LaCuGa [P-62m]
functional: DFT (PBEsol)
bulk modulus: 76 GPa

Y<sub>3</sub>Au<sub>2</sub>Ge<sub>4</sub> [C2/m]
functional: PET-OMat-S (machine-learned potential)
bulk modulus: 82 GPa